Computed values

According to HSE06-D3(BJ)//r²SCAN+rVV10, the reaction O-H* + O-B(NMe2)2* → (O)2B(NMe2)* + HNMe2 (later ligand exchange; following O-H* + B(NMe2)3 → O-B(NMe2)2* + HNMe2; the grafted B is bonded to one O of the surface) on a-SiO$_{2}$ slab with a surface OH concentration of 4.1 per nm² (A$_{cell}$ = 1.45 nm²) (remark: one patch of a glass that a learned potential made) has a calculated thin-slab band gap with surface states for the starting surface of 4.48 eV, a highest occupied orbital energy E$_{HOMO}$ of the unreacted slab (vacuum level at zero) of -5.91 eV, a vacuum-aligned lowest empty level of the slab before the surface reaction of -1.44 eV, a calculated E$_{gap}$ (thin slab, incl. surface states, TS) of 5.14 eV, a calculated thin-slab E$_{g}$ including surface states after reaction and desorption of any gaseous byproduct of 5.02 eV and a vacuum-aligned highest occupied eigenvalue of the slab in the final state without any gas-phase product of -6.68 eV.